Calculated properties

Formula & Symmetry & Method & Result \\
\hline
CdIn2GeN4 & I-42m & GGA-PBEsol & shear modulus (Hill average) 61.09 GPa; Young's modulus (Hill average) 160.9 GPa; elastic constant C11 202.4 GPa; elastic constant C12 120.2 GPa; elastic constant C13 124.8 GPa; elastic constant C33 176.0 GPa \\
CdHg6SeS6 & Imm2 & GGA-PBEsol & shear modulus (Hill average) 15.74 GPa; Young's modulus (Hill average) 43.34 GPa; highest zone-centre vibration of the computed cell 280.0 cm⁻¹; Poisson's ratio (Hill average) 0.377; longitudinal speed of sound in a polycrystal 3.303 km/s; transverse speed of sound in a polycrystal 1.466 km/s \\
Ga5As3Se3 & Pmm2 & HSE06 & shear modulus (Hill average) 30.03 GPa; Young's modulus (Hill average) 74.77 GPa; Poisson's ratio (Hill average) 0.245; longitudinal speed of sound in a polycrystal 4.201 km/s; transverse speed of sound in a polycrystal 2.441 km/s; elastic Debye temperature 278.5 K \\
Rb2MgFeH6 & P-3m1 & GGA-PBEsol & shear modulus (Hill average) 13.47 GPa; Young's modulus (Hill average) 33.47 GPa; elastic constant C11 37.43 GPa; elastic constant C12 13.12 GPa; elastic constant C13 -1.72 GPa; elastic constant C33 114.0 GPa \\
SrMn2Si2 & Fmmm & SevenNet-l3i5 (machine-learned potential) & shear modulus (Hill average) 48.26 GPa; Young's modulus (Hill average) 115.0 GPa; elastic constant C11 141.7 GPa; elastic constant C12 31.84 GPa; elastic constant C13 37.03 GPa; elastic constant C33 81.18 GPa \\
La3Pt3Ni & Imm2 & PET-OMat-S (machine-learned potential) & shear modulus (Hill average) 18.46 GPa; Young's modulus (Hill average) 51.61 GPa; Poisson's ratio (Hill average) 0.398; longitudinal speed of sound in a polycrystal 3.210 km/s; transverse speed of sound in a polycrystal 1.322 km/s; elastic Debye temperature 154.8 K \\
Fr2Te3 & Cmc2_1 & GGA-PBEsol & shear modulus (Hill average) 8.21 GPa; Young's modulus (Hill average) 20.69 GPa; Poisson's ratio (Hill average) 0.259; longitudinal speed of sound in a polycrystal 2.012 km/s; transverse speed of sound in a polycrystal 1.147 km/s \\
Ga2SiSe & I-42d & HSE06 & shear modulus (Hill average) 37.87 GPa; Young's modulus (Hill average) 94.59 GPa; elastic constant C11 95.57 GPa; elastic constant C12 47.04 GPa; elastic constant C13 44.21 GPa; elastic constant C33 103.4 GPa \\
LaLuCu2O5 & Cm & MACE-MPA-0 (machine-learned potential) & shear modulus (Hill average) 45.30 GPa; Young's modulus (Hill average) 120.8 GPa; highest zone-centre vibration of the computed cell 551.6 cm⁻¹; Poisson's ratio (Hill average) 0.334; longitudinal speed of sound in a polycrystal 4.973 km/s; transverse speed of sound in a polycrystal 2.485 km/s \\
Ba3ZnInGe2 & C2/c & PET-MAD-S 1.6 (machine-learned potential) & shear modulus (Hill average) 19.72 GPa; Young's modulus (Hill average) 49.70 GPa; highest zone-centre vibration of the computed cell 183.3 cm⁻¹; energy of mixing from Ba3Zn2Ge2 and Ba3In2Ge2 in the Immm structure -12.49 meV/atom; Poisson's ratio (Hill average) 0.261; longitudinal speed of sound in a polycrystal 3.368 km/s \\
Y2Au2Pb & P4_2/mnm & GGA-PBEsol & shear modulus (Hill average) 35.02 GPa; Young's modulus (Hill average) 92.37 GPa; elastic constant C11 121.4 GPa; elastic constant C12 75.59 GPa; elastic constant C13 61.17 GPa; elastic constant C33 126.8 GPa \\
Cu2ZnSiS3Se & Ama2 & SevenNet-0 (machine-learned potential) & shear modulus (Hill average) 24.17 GPa; Young's modulus (Hill average) 65.01 GPa; highest zone-centre vibration of the computed cell 443.8 cm⁻¹; Poisson's ratio (Hill average) 0.344; longitudinal speed of sound in a polycrystal 4.875 km/s; transverse speed of sound in a polycrystal 2.374 km/s \\
ordered HgS0.5Se0.5 & I-42d & GGA-PBEsol & shear modulus (Hill average) 15.02 GPa; Young's modulus (Hill average) 41.33 GPa; elastic constant C11 66.22 GPa; elastic constant C12 50.21 GPa; elastic constant C13 50.33 GPa; elastic constant C33 66.05 GPa \\
Pt4Ag & I4/m & MACE-MPA-0 (machine-learned potential) & shear modulus (Hill average) 51.34 GPa; Young's modulus (Hill average) 141.8 GPa; elastic constant C11 256.6 GPa; elastic constant C12 163.6 GPa; elastic constant C13 175.4 GPa; elastic constant C33 238.0 GPa \\
SrRuPb2O6 & P2_1/c & SevenNet-l3i5 (machine-learned potential) & shear modulus (Hill average) 29.35 GPa; Young's modulus (Hill average) 77.73 GPa; Poisson's ratio (Hill average) 0.324; longitudinal speed of sound in a polycrystal 3.870 km/s; transverse speed of sound in a polycrystal 1.974 km/s; elastic Debye temperature 264.6 K \\
Mn2Pd3Ag4Au2 & C2/m & PET-OMat-S (machine-learned potential) & shear modulus (Hill average) 39.77 GPa; Young's modulus (Hill average) 107.0 GPa; highest zone-centre vibration of the computed cell 178.3 cm⁻¹; energy of mixing from Mn2Pd3Au6 and Mn2Pd3Ag6 in the C2/m structure -19.77 meV/atom; Poisson's ratio (Hill average) 0.345; longitudinal speed of sound in a polycrystal 3.828 km/s \\
HfZr5O6 & P-62m & GGA-PBEsol & shear modulus (Hill average) 127.0 GPa; Young's modulus (Hill average) 318.6 GPa; elastic constant C11 364.2 GPa; elastic constant C12 110.9 GPa; elastic constant C13 153.7 GPa; elastic constant C33 380.7 GPa \\
yttrium scandate & Pmn2_1 & HSE06 & shear modulus (Hill average) 55.74 GPa; Young's modulus (Hill average) 149.3 GPa; energy of mixing from Sc2O3 and Y2O3 in the Pnma structure 34.62 meV/atom; Poisson's ratio (Hill average) 0.339; longitudinal speed of sound in a polycrystal 6.635 km/s; transverse speed of sound in a polycrystal 3.274 km/s \\
Ba2MgBi2 & Ibam & GGA-PBEsol & shear modulus (Hill average) 14.22 GPa; Young's modulus (Hill average) 36.80 GPa; Poisson's ratio (Hill average) 0.294; longitudinal speed of sound in a polycrystal 2.809 km/s; transverse speed of sound in a polycrystal 1.518 km/s \\
YIn2N3 & Immm & GGA-PBEsol & shear modulus (Hill average) 96.24 GPa; Young's modulus (Hill average) 243.3 GPa; Poisson's ratio (Hill average) 0.264; longitudinal speed of sound in a polycrystal 6.295 km/s; transverse speed of sound in a polycrystal 3.563 km/s; elastic Debye temperature 499.6 K \\
ordered Sc2Se1.5Te0.75S0.75 & P2/m & MACE-MPA-0+D3(BJ) (machine-learned potential) & shear modulus (Hill average) 23.72 GPa; Young's modulus (Hill average) 57.15 GPa; highest zone-centre vibration of the computed cell 318.1 cm⁻¹; energy of mixing from Sc4Se3Te3 and Sc4Se3S3 in the R-3m structure 23.83 meV/atom; Poisson's ratio (Hill average) 0.204 \\
AlB6N4P3 & R3m & PET-OMat-S (machine-learned potential) & shear modulus (Hill average) 122.3 GPa; Young's modulus (Hill average) 305.5 GPa; elastic constant C11 345.2 GPa; elastic constant C12 141.1 GPa; elastic constant C13 79.91 GPa; elastic constant C33 546.1 GPa \\
ordered Mg2Si0.5Ge0.5O4 & P3m1 & PBEsol0 & shear modulus (Hill average) 70.72 GPa; Young's modulus (Hill average) 178.6 GPa; highest zone-centre vibration of the computed cell 971.7 cm⁻¹; energy of mixing from Mg2SiO4 and Mg2GeO4 in the P-3m1 structure 0.973 meV/atom; Poisson's ratio (Hill average) 0.263; longitudinal speed of sound in a polycrystal 7.724 km/s \\
Cu5Pd3Sn3 & Cm & PET-OMat-S (machine-learned potential) & shear modulus (Hill average) 25.52 GPa; Young's modulus (Hill average) 71.25 GPa; highest zone-centre vibration of the computed cell 186.4 cm⁻¹; Poisson's ratio (Hill average) 0.396; longitudinal speed of sound in a polycrystal 3.918 km/s; transverse speed of sound in a polycrystal 1.627 km/s \\
AgRh3NiPt4 & Fmm2 & PET-OMat-S (machine-learned potential) & shear modulus (Hill average) 76.24 GPa; Young's modulus (Hill average) 203.7 GPa; highest zone-centre vibration of the computed cell 207.0 cm⁻¹; energy of mixing from AgRh3Pt5 and AgRh3Ni5 in the Fmm2 structure -8.384 meV/atom; Poisson's ratio (Hill average) 0.336; longitudinal speed of sound in a polycrystal 4.443 km/s \\
SiBiTe3 & P-31m & SevenNet-0+D3(BJ) (machine-learned potential) & shear modulus (Hill average) 4.52 GPa; Young's modulus (Hill average) 12.51 GPa; elastic constant C11 49.75 GPa; elastic constant C12 23.74 GPa; elastic constant C13 12.45 GPa; elastic constant C33 12.79 GPa \\
ordered In0.8Al0.2P0.6As0.4 & Imm2 & MACE-MPA-0 (machine-learned potential) & shear modulus (Hill average) 27.89 GPa; Young's modulus (Hill average) 73.42 GPa; Poisson's ratio (Hill average) 0.316; Vickers hardness (empirical estimate) 4.211 GPa; longitudinal speed of sound in a polycrystal 4.757 km/s; transverse speed of sound in a polycrystal 2.466 km/s \\
Fe5Pt2Ni5 & C2/m & MACE-MPA-0 (machine-learned potential) & shear modulus (Hill average) 86.27 GPa; Young's modulus (Hill average) 225.9 GPa; Poisson's ratio (Hill average) 0.309; longitudinal speed of sound in a polycrystal 5.374 km/s; transverse speed of sound in a polycrystal 2.823 km/s; elastic Debye temperature 407.1 K \\
Ti2NbAl9 & Immm & PET-MAD-S 1.6 (machine-learned potential) & shear modulus (Hill average) 91.41 GPa; Young's modulus (Hill average) 212.9 GPa; Poisson's ratio (Hill average) 0.165; longitudinal speed of sound in a polycrystal 7.731 km/s; transverse speed of sound in a polycrystal 4.898 km/s; elastic Debye temperature 641.0 K \\
RuPt5Ag4Cu4 & P1 & SevenNet-l3i5 (machine-learned potential) & shear modulus (Hill average) 41.04 GPa; Young's modulus (Hill average) 113.5 GPa; highest zone-centre vibration of the computed cell 202.0 cm⁻¹; energy of mixing from Pt3Ag2Cu2 and Ru3Ag2Cu2 in the C2/m structure 8.999 meV/atom; Poisson's ratio (Hill average) 0.382; longitudinal speed of sound in a polycrystal 3.950 km/s \\
MgAl2Se2Te2 & C2 & r²SCAN & shear modulus (Hill average) 19.03 GPa; Young's modulus (Hill average) 48.24 GPa; Poisson's ratio (Hill average) 0.267; longitudinal speed of sound in a polycrystal 3.872 km/s; transverse speed of sound in a polycrystal 2.182 km/s; elastic Debye temperature 234.8 K \\
MgSc4Al5 & P4/mmm & PET-OMat-S (machine-learned potential) & shear modulus (Hill average) 31.74 GPa; Young's modulus (Hill average) 82.59 GPa; elastic constant C11 101.8 GPa; elastic constant C12 47.06 GPa; elastic constant C13 65.52 GPa; elastic constant C33 69.89 GPa \\